Simulation summary

a-InGaZnO₄, Ga atom (bonded to 4 O; 3.02 Å from the defect) at interstitial H (charge +1; as a hydroxyl; nearest metals In at 2.6 Å, Ga at 2.7 Å, Zn at 2.7 Å, Zn at 2.8 Å and Ga at 3.0 Å) by LAK on r²SCAN geometries (remark: such values missed their lab check; a learned potential made the glass) -> ⁷¹Ga NMR quadrupolar coupling parameter C_Q 24.2 MHz